Computed values

Crystal & Symmetry & Case & Functional & Remark & Result \\
\hline
WMo$_2$S$_2$Se$_4$ & Cm, #8 & - & MS-B86bl & - & m$_h$* (harmonic average over directions) 0.931 m_0 \\
Mg$_2$CdSnSe$_4$ & Pmm2, #25 & in the unit cell of Mg$_2$PbSnSe$_4$ & PBEsol & - & mean distance to the closest neighbouring atom 2.816 Å; mean distance between the cadmium site and the 6 closest atoms 2.922 Å \\
RuGaCl6 & R-3 & - & PBEsol & - & electronic density of states near the Fermi level (within about 0.2 eV) 0.553 states/eV per atom; spin polarisation of the electronic states near the Fermi level -57.80 %; polycrystalline shear modulus in the Voigt-Reuss-Hill approximation 28.56 GPa; Young's modulus E in the Hill approximation 70.07 GPa; C$_{11}$ 71.08 GPa; C$_{12}$ 16.04 GPa \\
Rb$_3$CoH$_6$ & Fm$\bar{3}$m, #225 & - & r2SCAN & - & cell volume per atom 15.3 Å^3/atom \\
niobium triselenide & P2$_1$/m, #11 & - & r2SCAN+D3(BJ) & - & E$_{form}$ -0.76 eV atom⁻¹ \\
ordered Sc$_{0.4}$In$_{0.4}$Ga$_{0.2}$N & R$\bar{3}$m, #166 & - & HSE06 & - & C$_{33}$ 414.8 GPa; C$_{44}$ 93.74 GPa; Hill-averaged Poisson ratio 0.283; isotropic aggregate V$_P$ 7.259 km s⁻¹; polycrystalline transverse sound velocity 3.994 km s⁻¹; elastic-constant Debye temperature T$_D$ 589.6 K \\
Cs$_2$HfClBr$_5$ & I4mm, #107 & - & TPSSh & - & calculated lowest direct bandgap 4.233 eV \\
CrRhPd6 & P4/mmm & - & PBEsol & doubtful & E$_{form}$ 0.02 eV atom⁻¹ \\
W$_3$Se$_4$STe & Cm, #8 & at a pressure of 2 GPa & r2SCAN+D3(BJ) & - & calculated band-gap energy 0.93 eV \\
C$_{18}$H$_4$Cl$_4$As$_4$S$_4$ & P$\bar{1}$, #2 & -1.5% axial strain in the [001] direction & HSE12s+SOC & - & calculated band-gap energy 1.43 eV \\
CsAgS3 & C2/c & +2% biaxial strain in the (001) plane, other dimensions held & HSE06 & - & calculated band-gap energy 2.51 eV \\
WPt$_7$ & Fm$\bar{3}$m, #225 & - & r2SCAN & - & E$_{form}$ -0.06 eV atom⁻¹ \\